1. PtB<sub>2</sub>S<sub>4</sub>O<sub>16</sub> (space group P-1): r2SCAN+rVV10 and r2SCAN strongest infrared line 978 cm-1, strongest infrared line's intensity 4638 km/mol, total infrared intensity 18101 km/mol, highest polar longitudinal frequency 1426 cm-1
2. ZnBeS<sub>2</sub> (space group Cm): r2SCAN meta-GGA elastic constant (C11) 172 GPa, elastic constant (C12) 38.1 GPa, elastic constant (C13) 52.4 GPa, elastic constant (C22) 158 GPa, elastic constant (C23) 59.9 GPa, elastic constant (C33) 156 GPa
3. α-SrSiO<sub>3</sub> (space group C2/c): r2SCAN meta-GGA mean on site force constant (Sr) 116 N/m, mean on site force constant (Si) 759 N/m, mean on site force constant (O) 306 N/m
4. Ag<sub>3</sub>AsSe<sub>4</sub> (space group Pmn2<sub>1</sub>): r2SCAN and r2SCAN+rVV10 highest polar longitudinal frequency 283 cm-1